Calculated properties

rhombohedral ordered In₀.₅Al₀.₅P₀.₅As₀.₅ in R3m, #160; PBE (remark: without LO-TO splitting); top zone-centre optical mode 365 cm^-1